Simulation summary

Calculations on Si cluster model SiHF2-SiH3 undergoing Si-Si oxidation by aqueous peroxyacetic acid (3 further explicit waters, etchant at 1 mol/L, multistep oxidation) with ωB97M-V/SMD//B3LYP-D4 (remark: this method missed its lab check; in ωB97M-V/SMD it lies below a neighboring minimum, so is no barrier from that side) yield an activation free energy ΔG‡ from the isolated reactants to TS1 at 25 °C (H transfer with formation of the Si-O bond) of 29.3 kJ/mol.
Calculations on an inhibitor layer of FC6H4NH2 (bound by FC6H4NH2 → C6H5NF* + ½ H2) on bare Mo(110) (1.54 nm² cell) with r2SCAN+rVV10 (remark: this method missed its lab check on layers' densities and losses) yield a coverage-dependent reaction energy per added molecule (0 to 0.7 molecules per nm²) of -3.06 eV, a coverage-dependent reaction energy per added molecule (0.7 to 1.3 molecules per nm²) of -2.95 eV and a coverage-dependent reaction energy per added molecule (1.3 to 2 molecules per nm²) of -3.00 eV.
With DFT-r2SCAN, we obtain for an O atom (bonded to 1 In and 3 Zn; 3.59 Å from the defect) at interstitial H (charge -1; as H on metal; nearest metals Zn at 1.7 Å, Zn at 1.7 Å, Zn at 2.6 Å, In at 3.0 Å and Zn at 3.1 Å) in amorphous In-Zn oxide (In:Zn = 1:3) (remark: not checked against measurements; a learned potential made the glass; usually not the lowest form at this charge; includes a lasting rearrangement of the glass; without the cell's charged background, about 0.2 eV higher per unit of positive charge; with the core hole its sign may differ) an initial-state contribution to the O 1s binding energy shift from the average over O atoms in the defect-free film of -0.37 eV and an O 1s BE shift (initial state only, same atom, defective minus pristine) of -0.35 eV.
Calculations on the first transition state in the aqueous cleavage of the Si-N bond of Si(NH2)2(OH)-NHSiH3 (a cluster model of silicon nitride) by acid hydrolysis with H3O⁺ (no further explicit waters, etchant at 1 mol/L, associative path; at this point: Si-O forms and H transfer) with B3LYP-D4/C-PCM yield a d(Si–N) for the bond to the leaving group of 1.702 angstrom, a magnitude of the imaginary wavenumber of 1395 cm-1, a length of the partially formed Si-O bond of 1.963 angstrom and a ∠(incoming group···central atom–leaving group) of 89 degrees.
Calculations on the band of the C-C stretch of CH bonded to two C and Ru (mixed with the skeletal bend at Ru bonded to five C and two O; the lower in wavenumber of 2 such; one mode per cell) at the reacting site after the step O-H* + RuCp2 → O-Ru(C5H5)* + CpH on alpha-cristobalite SiO2 (101) surface carrying 4.9 × 10¹⁴ single silanols/cm² (1.6 nm² cell) with r2SCAN+rVV10 (remark: not checked against measurements; the product may have lower forms) yield a surface-normal component of the infrared intensity per cell of 5.2 km/mol.
With transition-state theory on optB88-vdW//r2SCAN+rVV10, we obtain for tricarbonyl(trimethylenemethane)ruthenium adsorbed on a full inhibitor layer of pyridine (bound by pyridine + H* → C5H6N*; 1.4 per nm²), less one molecule per cell, on amorphous TiO2 with 4.1 OH per nm² (1.46 nm² cell) (remark: not checked against measurements; one patch of a glass that a learned potential made; with estimated vibrations) an Arrhenius activation energy of molecular desorption at 250 °C of 0.70 eV, a lg(k_des/s⁻¹), molecular desorption, T = 150 °C of 9.2, a lg(k_des/s⁻¹), molecular desorption, T = 250 °C of 10.8 and a lg(k_des/s⁻¹), molecular desorption, T = 350 °C of 11.9.
Calculations on substitutional Ta_Hf defect at the (010) 180° domain wall of Pca2_1 Hf0.5Zr0.5O2 (with the tetragonal pattern kept and the polar layers in register, cations ordered in planes that alternate along c, charge +1, defect at (0, 0, 0) of the non-polar parent's cell, one defect per 53 Å² of wall) with HSE06 on r2SCAN+rVV10 geometries (remark: not checked against measurements; uncorrected for its images' field, which can attract the wall) yield a domain-wall binding energy of the defect (positive = bound) of 0.192 eV and a defect energy offset between the two domains, magnitude of 0.001 eV.
Calculations on gaseous iPrCp⁻ (singlet, anion of: isopropylcyclopentadienyl radical) with ωB97X-D3(BJ) yield a charge on each CH3 unit by Hirshfeld partitioning of -0.04 e, a least positive Hirshfeld partial charge among the CH groups of -0.20 e, a Hirshfeld charge of the most positive CH group of -0.04 e and a Hirshfeld net atomic charge of the C with no bonded H neighbors of -0.14 e.
With DFT-r2SCAN, we obtain for a freestanding 2.35-nm-thick (0001)-oriented thin film of hexagonal Ru (space group P63/mmc) (11 atomic layers) a relaxed interlayer spacing d_1,2 (layers numbered from the top) of 2.051 angstrom, a relaxed interlayer spacing d_2,3 (layers numbered from the top) of 2.135 angstrom and a relaxed interlayer spacing d_3,4 (layers numbered from the top) of 2.141 angstrom.
With DD-r2SCAN, we obtain for Br on O's site in monoclinic HfO2 (space group P21/c) (on the O site with 3 Hf neighbours at a mean 2.08 Å, net spin 0 μB at charge +5 and 1 μB at charge +4) (remark: it has rearranged away from the named sites; one charge is never the lowest (negative U); an unsure charge correction; the host itself traps this carrier about as well) an E(5+/4+) - E_VBM of 0.57 eV and an E_CBM - E(5+/4+) of 6.01 eV.
Calculations on hexagonal YCuSi (space group P63/mmc) (r2SCAN structure) with DFT-PBEsol yield an a-axis ρ₀λ figure of merit in the constant-mean-free-path approximation of 19.7 ×10⁻¹⁶ Ω m², a product of bulk resistivity and electron mean free path for current along c, with constant mean free path of 26.5 ×10⁻¹⁶ Ω m² and a resistivity × mean free path (constant MFP, based on direction-averaged conductivity) of 21.5 ×10⁻¹⁶ Ω m².
With rev-vdW-DF2, we obtain for an adsorbed layer of CH3C on Si-terminated NiSi2(111) (1.15 nm² cell) (remark: not checked against measurements; the surface itself rearranges) an adsorbate formation energy averaged over the layer, 4.3 nm⁻², with chemical potentials set by CH4(g) and H2(g) of 2.34 eV, an adsorbate formation energy averaged over the layer, 5.2 nm⁻², with chemical potentials set by CH4(g) and H2(g) of 2.32 eV, an adsorbate formation energy averaged over the layer, 6.1 nm⁻², with chemical potentials set by CH4(g) and H2(g) of 2.31 eV, an adsorbate formation energy averaged over the layer, 6.9 nm⁻², with chemical potentials set by CH4(g) and H2(g) of 2.36 eV, an adsorbate formation energy averaged over the layer, 7.8 nm⁻², with chemical potentials set by CH4(g) and H2(g) of 2.43 eV and an adsorbate formation energy averaged over the layer, 8.7 nm⁻², with chemical potentials set by CH4(g) and H2(g) of 2.55 eV.
Calculations on the etch reaction ZrO2(s) + 4 Hhfac(g) → Zr(hfac)4(g) + 2 H2O(g) of bulk ZrO2 (space group P21/c) with ωB97M-V//r2SCAN+rVV10 (remark: only r2SCAN+rVV10 has a lab check's verdict) yield an overall ΔE per removed atom of -0.75 eV.
Calculations on a V atom (bonded to 4 O) of gaseous triisopropoxooxovanadium (VO(OiPr)3) (isolated molecule) with HSE06 ΔSCF on r2SCAN+rVV10 geometries (remark: its lab check passed, but lacked some of these elements; its calibration, in a metal, may not carry over; less sure for a transition metal in a compound) yield a V 2p3/2 BE (vs. E_vac, one-point calibration to experiment) of 522.51 eV.
Calculations on a Ga atom (bonded to 4 O; 3.69 Å from the defect) at an O vacancy holding one H (charge -1; as H on metal; the missing O was bonded to 2 In and 2 Ga; nearest metals In at 1.5 Å, Zn at 1.7 Å, In at 2.3 Å, Ga at 2.8 Å and Ga at 3.7 Å) in amorphous In-Ga-Zn oxide (In:Ga:Zn = 4:2:3) with DFT-r2SCAN (remark: not checked against measurements; a learned potential made the glass; metals trap two of the electrons, and in HSE06 such forms are almost never as stable as charge +1; without the cell's charged background, about 0.2 eV higher per unit of positive charge; with the core hole its sign may differ) yield an initial-state contribution to the Ga 1s binding energy shift from the average over Ga atoms in the defect-free film of 0.06 eV and a Ga 1s BE shift (initial state only, same atom, defective minus pristine) of 0.01 eV.
With ωB97X-D3(BJ), we obtain for the product complex of the gas-phase ligand exchange Rh(acac)(cod) + Zn(C2H5)2 → Rh(C2H5)(cod) + Zn(C2H5)(acac) (singlet; acac: acetylacetonate, cod: 1,5-cyclooctadiene) a Rh–H Mayer BO (additional inter-reactant bond) of 0.12 and a Hirshfeld charge of the first reactant fragment of -0.11 e.
Calculations on a Zn atom (bonded to 5 O; 3.82 Å from the defect) at an O vacancy holding two H (charge 0; as two H on metals; the missing O was bonded to 2 In and 1 Ga; nearest metals Ga at 1.8 Å, In at 2.1 Å, Zn at 3.0 Å, In at 3.2 Å and Zn at 3.4 Å) in amorphous multicomponent oxide with In, Ga and Zn cations in a mole ratio of 5:1:6 with LAK on r2SCAN geometries (remark: such values missed their lab check; a learned potential made the glass; includes a lasting rearrangement of the glass; the sign means little, as η is near 1) yield a ⁶⁷Zn quadrupole coupling constant (C_Q) of 11.7 MHz.
With ωB97M-V//ωB97X-D3(BJ), we obtain for gaseous HfH⁺ (cation of: hafnium monohydride) (remark: spin-contaminated) a spin multiplicity of the ground state of 1.
Calculations on monolayer SnS2 on monolayer HfS2 (parallel, AbC AbC → AbC BcA sliding) (sites lettered from the bottom, anions in capitals, strained to a common lattice) with rev-vdW-DF2 (remark: not checked against measurements; sensitive to the choice of valence shells) yield an interlayer binding energy (in AbC AbC stacking) of 17.98 meV/Å², a sliding barrier (out of AbC AbC stacking) of 23.04 meV per unit cell, a sliding barrier per area (out of AbC AbC stacking) of 2.003 meV/Å², a sliding barrier (out of AbC BcA stacking) of 6.89 meV per unit cell and a peak interlayer shear stress (out of AbC AbC stacking) of 409 MPa.
Calculations on TaNi3 (space group P21/m) (r2SCAN structure, axes a < b < c) with HSE06 + Boltzmann transport with a constant mean free path (remark: the same calculation in r2SCAN missed its lab check; the mean Hall coefficient's sign depends on the scattering that is assumed; so anisotropic that a polycrystal's value can lie far from the mean) yield a Hall carrier concentration n_H at 295 K (from the magnitude of the mean R_H) of 20.2 ×10²² cm⁻³ and a μ_H/λ at 295 K (mean free path λ in nm) of 0.134 cm2/V·s.
Calculations on atomic Co adsorbed on Co/Si-terminated CoSi2(110) with r2SCAN+rVV10//rev-vdW-DF2 (remark: the same calculation in rev-vdW-DF2 missed its lab check) yield a formation energy with respect to Co(s) of -1.08 eV.
Calculations on the gas-phase addition WO2Cl2 + HCl → WO(OH)Cl3 with CCSD(T)//ωB97X-D3(BJ) (remark: not checked against measurements; part of the path wasn't followed, so the barrier may be higher; its basis overbinds saddles with such heavy atoms, so the barrier is probably too low) yield an enthalpy barrier at 298 K with respect to the free reactants on the singlet potential energy surface of 42.7 kJ/mol.
With r2SCAN-D4//ωB97X-D3(BJ), we obtain for the gas-phase ion-pair formation e⁻ + TaBr → Ta⁺ + Br⁻ + e⁻ (remark: not checked against measurements; includes a large, rough spin-orbit shift; a ground state's spin is unsure; an atom's spin-orbit lowering may be too small) a reaction threshold energy from thermochemistry at 0 K of 7.68 eV.
Calculations on a neutral In atom on Ga's site in bare GaAs(111)A-(2×2) (1.66 nm² cell) with ωB97M-V//r2SCAN+rVV10 (remark: r2SCAN+rVV10 missed its lab check) yield a segregation energy from the fifth atomic layer to the top atomic layer (negative if favourable) of -0.08 eV and a relative energy of the impurity in the third vs. the fifth atomic layer (negative if the third is more stable) of -0.10 eV.